crystal	system	method	remark	initial-state indium 1s core-electron binding energy minus its mean value in the film without defects [eV]	initial-state chemical shift of the In 1s XPS binding energy from the same atom's defect-free value [eV]
amorphous InGaZnO4 of low density (5.24 g/cm³)	In atom (bonded to 5 O; 3.30 Å from the defect) at interstitial H (charge -1; as H on metal; nearest metals In at 1.8 Å, In at 2.8 Å, Ga at 3.0 Å, Zn at 3.2 Å and In at 3.3 Å)	r²SCAN	not checked against measurements; a learned potential made the glass; usually not the lowest form at this charge; includes a lasting rearrangement of the glass; without the cell's charged background, about 0.2 eV higher per unit of positive charge; with the core hole its sign may differ	-0.15	0.06